Calculated properties

Task: estimate the r2SCAN result for the N–O complex (N_Ge–O_i) in diamond-cubic Ge (at the measured lattice, charge +1, Cs symmetry, atom: the defect's O, with 2 Ge as neighbours).
Answer: bond angle Ge-O-Ge 138 degrees